First-principles data

| Crystal | Symmetry | Case | Method | Remark | Result |
|---|---|---|---|---|---|
| Si(111) with a full layer of H, one on each top Si atom | - | etch step (*Si)SiCl3 → *SiCl + SiCl2(g) (SiCl2 leaving), lateral cell area of 1.15 nm² | rev-vdW-DF2//r2SCAN+rVV10 | r2SCAN+rVV10 missed its lab check on desorption | reaction energy (to the separated products) 1.69 eV; desorption energy of the gaseous product 0.28 eV |
| bare Cu(111) slab | - | reaction [C8H17S]* + Hf(NMe2)4 → NMe2* + [C8H17S]Hf(NMe2)3 (Hf(NMe2)4 = tetrakis(dimethylamido)hafnium) at a full inhibitor layer of 1-octanethiol (bound by OctSH → C8H17S* + ½ H2; 6.1 per nm²), A = 1.48 nm², P = 10 Pa | transition-state theory on optB88-vdW//r2SCAN+rVV10 | not checked against measurements; a surface atom is drawn up, over an unknown barrier; an inhibitor lifts off the surface, over an unknown barrier; from a constrained structure, not a true saddle; with estimated vibrations | log10 of the rate constant of the reaction from the adsorbed state in s⁻¹ (250 °C) -27.3 |
| CH2CHCCH on the Al/Rh-terminated (110) surface of RhAl | - | - | rev-vdW-DF2 | this method missed its lab check | adsorption energy (negative if bound) -2.37 eV; formation energy (against CH4(g) and H2(g)) 4.53 eV |
| Ti2CN | I41/amd | Mo diffusion by exchange with a vacancy, ordered alloy, substitutional on the Ti site, paired with a Ti vacancy | r²SCAN | this method missed its lab check; diffusion in real samples may be far faster | activation energy of diffusion with equilibrium vacancies (against bulk Ti) 9.94 eV |
| SiCl3N(CH3)2 adsorbed on Si-terminated Mo3Si(110) | - | - | detailed balance with unit sticking on rev-vdW-DF2 | this method missed its lab check on binding energies; an adsorbed state has a lower form, perhaps behind a barrier | log10 of the desorption rate constant in s⁻¹ (200 °C) 9.7; log10 of the desorption rate constant in s⁻¹ (300 °C) 11.0; log10 of the desorption rate constant in s⁻¹ (400 °C) 11.9 |
| the gas-phase dissociation RuH2(PF3)3 → RuH(PF3)3 + H | - | - | PBE0-D3(BJ)//ωB97X-D3(BJ) | not checked against measurements | bond dissociation energy at 0 K 3.00 eV |
| WSe2(bottom)/MoSe2(middle)/WSe2(top) trilayer in AbA BaB AbA registry | - | stacking notation starts at the bottom, capitals mark anions, common in-plane lattice imposed on the layers | LDA | not checked against measurements | spacing between the facing atomic planes of layers 1 and 2 (from the bottom) 3.060 Å; spacing between the facing atomic planes of layers 2 and 3 (from the bottom) 3.060 Å |
| the gas-phase reaction MnF → Mn + F | - | - | a collision-limit estimate on r2SCAN-D4//PBE0-D3(BJ) | not checked against measurements | log10 of an upper bound on the high-pressure rate constant in s⁻¹ (200 °C) -40.7; log10 of an upper bound on the high-pressure rate constant in s⁻¹ (300 °C) -31.0; log10 of an upper bound on the high-pressure rate constant in s⁻¹ (400 °C) -24.2 |
| MoN/o-HfO2/MoN stack in short circuit ((111)-oriented Pca2_1 film, N-terminated (0001) electrodes) | - | 6 cation layers thick, NiAs-type MoN strained to match the film, abrupt interfaces, single domain, polarization referenced to cubic fluorite | PBEsol on r2SCAN+rVV10 geometries | not checked against measurements; the electrode is strained by up to 5.9%; an electrode reconstructed | out-of-plane electric field in the film (negative if it opposes the polarization) -1.3 MV/cm |
| Al4Ca | I4/mmm | interstitial N | r²SCAN | - | relaxation volume (180-site supercell) 3.9 Å³; distance from the defect atom to the nearest Al atom 1.88 Å |
| amorphous In-Ga-Zn oxide (In:Ga:Zn = 1:1:2) | - | Ga atom (bonded to 4 O; 2.46 Å from the defect) at an O vacancy (charge +2; the missing O was bonded to 2 In and 1 Ga; nearest metals In at 2.2 Å, Ga at 2.5 Å, In at 2.5 Å, Zn at 3.4 Å and In at 3.9 Å) | r²SCAN | such values missed their lab check; a learned potential made the glass; includes a lasting rearrangement of the glass | quadrupole coupling C_Q of ⁷¹Ga -21.7 MHz; field-gradient asymmetry η 0.78 |
| CuAl2 | I4/mcm | free-standing 0.75 nm thick (101) film, 12 atomic layers, both faces Al-terminated and cut 0.34 Å above the next Cu layer, with 4.3 H atoms/nm² adsorbed in an ordered layer on the top face | PBEsol on rescaled r2SCAN geometries | - | density of states at the Fermi level (per atom of the conductor) 0.379 states/(eV atom) |
| bare Mo(110) slab | - | reaction Mo(PhEt)2 → C16H19Mo* + H* (by C-H scission; Mo(PhEt)2 = bis(ethylbenzene)molybdenum) at a full inhibitor layer of acetylacetone (enol) (bound by Hacac → C5H7O2* + ½ H2; 3.3 per nm²), less one molecule per cell,, lateral cell area: 1.54 nm² | rev-vdW-DF2//r2SCAN+rVV10 | not checked against measurements | transition-state energy (relative to the separated reactants) 0.17 eV; activation barrier (from the adsorbed state) 0.97 eV; shift of the transition-state energy by the inhibitor (inhibited less uninhibited surface, each at its best site) 3.26 eV; reaction energy (from the separated reactants to the adsorbed products) -1.05 eV |
| gaseous In(dmp)⁺ | - | doublet, cation of: (3-dimethylaminopropyl)indium | ωB97X-D3(BJ) | - | Hirshfeld charge on the In atom 0.56 e; Hirshfeld charge on the 3-dimethylaminopropyl ligand 0.43 e; Hirshfeld spin population on the In atom 0.50; Hirshfeld spin population on the 3-dimethylaminopropyl ligand 0.50 |
| TaC | Fm-3m | B at a vacancy trap on the Ta sublattice, B coordinated by 3 C, vacancy formation energy included, B from B2H6 releasing H2, removed Ta referenced to elemental Ta | PBEsol on rescaled r2SCAN geometries | not checked against measurements | solution energy (without zero-point energy) 4.48 eV; solution energy (with zero-point energy from r2SCAN) 4.16 eV |
| one Mo interstitial in phosphorus-doped silica glass with one P per eight Si | - | q = +1, mean over supercells | HSE06 on r2SCAN geometries | not checked against measurements; the glass is a bond-switching model; an electronic state is unsure; a lower path may be missing | barrier to migrate 10 Å from its lowest site 2.07 eV |
| a-In–Ga–Zn–O with cation ratio In:Ga:Zn = 3:2:1 | - | O atom (bonded to 2 In and 1 Ga; 3.21 Å from the defect) at interstitial H (charge -1; as a hydroxyl; nearest metals Ga at 2.4 Å, In at 2.8 Å, In at 2.9 Å, In at 3.1 Å and Ga at 3.1 Å) | r²SCAN | such values missed their lab check; a learned potential made the glass; metals trap two of the electrons, and in HSE06 such forms are almost never as stable as charge +1; includes a lasting rearrangement of the glass | quadrupole coupling C_Q of ¹⁷O 5.56 MHz; field-gradient asymmetry η 0.28 |
| low-density amorphous InGaZnO4 (5.53 g/cm³) | - | Ga atom (bonded to 4 O at 1.77 to 1.89 Å), quenched sample no. 3, free of defects | r2SCAN with semicore states | such values missed their lab check; a learned potential made the glass | quadrupole coupling C_Q of ⁷¹Ga -24.2 MHz |
| gas-phase reaction RhCl3 → RhCl2 + Cl | - | - | RPBE//PBE0-D3(BJ) | not checked against measurements; a ground state's spin is unsure | reaction enthalpy at 298 K 217.4 kJ/mol |
| monoclinic HfO2 | - | Re at the Hf position, overall spin moment 2 μB when the defect charge is +1, 3 μB when it is 0 | HISS | a lower electronic state was found; such values missed their lab check | relaxation energy (charge +1, from the geometry of charge 0) 1.55 eV; Huang Rhys factor (charge +1, from the geometry of charge 0) 40; effective phonon energy (charge +1, along the +1/0 configuration coordinate) 35 meV; relaxation energy (charge 0, from the geometry of charge +1) 1.81 eV; Huang Rhys factor (charge 0, from the geometry of charge +1) 64; effective phonon energy (charge 0, along the +1/0 configuration coordinate) 25 meV |
| isolated Na⁰–Br⁰ atom pair | - | lowest state found, referenced to the free atoms | scalar-relativistic MP2 | not checked against measurements | interaction energy (0.5 Å apart) 794.3 eV; interaction energy (0.6 Å apart) 465.8 eV; interaction energy (0.7 Å apart) 273.1 eV; interaction energy (0.8 Å apart) 162.5 eV; interaction energy (0.9 Å apart) 100.5 eV; interaction energy (1 Å apart) 64.91 eV |
| a-SiO2 with 4.1 Si-CH3 groups/nm² | - | etch step (*O)3Si(CH3) + HF(g) + HF(g) → (*O)2SiF(CH3) + *OH + HF(g) (HF breaking the Si-O back bond, with a second HF as the proton's relay), scission of the 1.62 Å bond at the Si with starting bonds Si-O 1.62, 1.64, 1.67 Å and Si-C 1.85 Å, in-plane cell area 1.45 nm² | rev-vdW-DF2//r2SCAN+rVV10 | not checked against measurements; may include the release of crowding strain; one patch of a glass that a learned potential made; one site of one small amorphous model | reaction energy (from the separated reactants to the separated products) -0.15 eV; reaction energy (from the separated reactants to the adsorbed products, before desorption) -0.50 eV |
| MoSi2 | I4/mmm | interstitial Mo | RPBE + dilute-defect thermodynamics | not checked against measurements; a host atom left its site as it relaxed; may not be converged with the cell's size | effective formation energy at low temperature (stoichiometric crystal) 8.31 eV |
| polar orthorhombic (Pca21) Hf0.5Zr0.5O2 with Ti on 12.5% of the cation sites | - | (001) film at 0% biaxial strain, one quasi-random Hf14Zr14Ti4O64 cell, single domain, axis 1 the long one and 3 along the polarization as counted from fluorite | PBEsol | not checked against measurements | elastic constant C44 80 GPa; elastic constant C55 74 GPa; elastic constant C66 117 GPa |
| gas-phase ion-pair formation e⁻ + RuCp(CO)2 → RuCp(CO)⁻ + CO⁺ + e⁻ | - | - | B2GP-PLYP-D3(BJ)//ωB97X-D3(BJ) | not checked against measurements | thermochemical threshold energy at 0 K 15.14 eV |
| amorphous GaZnO_x (Ga/Zn = 1/5) | - | O atom (bonded to 1 Ga and 3 Zn; 3.08 Å from the defect) at an O vacancy holding one H (charge +1; as H on metal; the missing O was bonded to 4 Zn; nearest metals Zn at 1.7 Å, Zn at 2.1 Å, Zn at 2.8 Å, Zn at 3.2 Å and Zn at 3.6 Å) | r²SCAN | not checked against measurements; a learned potential made the glass; includes a lasting rearrangement of the glass; without the cell's charged background, about 0.2 eV higher per unit of positive charge; with the core hole its sign may differ | initial-state O 1s binding-energy shift (relative to its element's mean in the defect-free film) 0.35 eV; initial-state O 1s binding-energy shift (relative to the same atom without the defect) 0.17 eV |
| (Zn, Ti)-codoped w-AlN with Zn on 8.33% and Ti on 8.33% of cation sites | - | (0001) monodomain film, in-plane biaxial strain +3%, a single quasi-random Al40Zn4Ti4N48 configuration | r2SCAN+rVV10 | - | clamped-ion piezoelectric constant e33 -0.39 C/m²; internal-strain part of the piezoelectric constant e33 2.92 C/m²; clamped-ion elastic constant C33 392 GPa |
| gas-phase reaction Mo(C6H6)2 → Mo(C6H6) + C6H6 | - | - | a collision-limit estimate on r2SCAN-D4//PBE0-D3(BJ) | not checked against measurements | log10 of an upper bound on the high-pressure rate constant in s⁻¹ (200 °C) -18.7; log10 of an upper bound on the high-pressure rate constant in s⁻¹ (300 °C) -12.1; log10 of an upper bound on the high-pressure rate constant in s⁻¹ (400 °C) -7.5 |
| β-Si3N4 | - | Pt at the Si position, overall spin moment 0 μB when the defect charge is -2, 1 μB when it is -3 | HISS | the spin is unsure; such values missed their lab check | emission width at 0 K (electron capture at charge -2) 0.44 eV; emission width at 0 K (hole capture at charge -3) 0.46 eV |
| a free-standing (001) film of 6 cation layers cut from polar orthorhombic (Pca21) Hf0.5Zr0.5O2 | - | polar axis c, Hf and Zr in alternate planes, with 4 H2O taken up on each face and 1 × (H⁺ taken off on the positive face and H⁺ added on the negative face) per 26 Å² cell | HSE06 on r2SCAN+rVV10 geometries | not checked against measurements; rough, as the bare film leaves this phase | energy change from the bare film (per cell, taking up H2O, negative if favorable) -7.084 eV |
| reaction Ni(iPr-amd)2* → Ni(CH3CH(CH3)NC(CH2)NCH(CH3)CH3)(iPr-amd)* + H* on Si-terminated NiSi2(111) | - | iPr-amd: N,N'-diisopropylacetamidinate | rev-vdW-DF2 | this method missed its lab check | activation barrier from the adsorbed reactant 1.93 eV; energy of the transition state relative to the gas-phase reactant -1.21 eV |
| ZrTe3 | P21/m | at the r2SCAN equilibrium geometry, lattice constants ordered b < a < c | PBEsol | without dispersion, so weakly bound layers or chains may lie too far apart | product ρλ of resistivity and mean free path (constant mean free path, from the conductivity's mean over directions) 35.0 ×10⁻¹⁶ Ω m² |